According to SCAN+rVV10, the Ti$_2$CSb (11$\bar{2}$0) surface (R$\bar{3}$m, #166) (9.6 Å thick) has a density of states within about 0.2 eV of the Fermi level of 0.634 states/eV per atom. At the BLYP level, ScFeIrRh (F-43m) shows a density of states within about 0.2 eV of the Fermi level of 0.701 states/eV per atom, a mean Fermi velocity of 2.660 10⁵ m/s, a spin polarisation near the Fermi level of -60.16 % and a largest spin moment on one atom of 3.135 μB. At the rev-vdW-DF2 level, TiMo$_2$Al$_2$ (P4/mbm, #127) shows a density of states within about 0.2 eV of the Fermi level of 0.378 states/eV per atom. According to r²SCAN+SOC, ZrTaC (C2/m, #12) has a density of states within about 0.2 eV of the Fermi level of 0.541 states/eV per atom. According to HISS, the RuIrCo$_3$ (010) surface (Imm2, #44) (7.1 Å thick) has a density of states within about 0.2 eV of the Fermi level of 0.305 states/eV per atom, a spin polarisation near the Fermi level of -25.47 % and a largest spin moment on one atom of 2.180 μB. At the r²SCAN level, a thin film exposing the (010) face of Ag$_2$SnSe$_3$ (t$_{film}$ ≈ 13 Å, surface ∥ parent {110}_cubic) shows a density of states within about 0.2 eV of the Fermi level of 0.049 states/eV per atom. According to r²SCAN, the RuRhAlSi (110) surface (F$\bar{4}$3m, #216) (8.3 Å thick) has a density of states within about 0.2 eV of the Fermi level of 0.390 states/eV per atom. At the PBEsol level, the CsCl-type SmRh (110) surface (9.7 Å thick) shows a density of states within about 0.2 eV of the Fermi level of 5.177 states/eV per atom, a spin polarisation near the Fermi level of 85.21 % and a largest spin moment on one atom of 5.553 μB.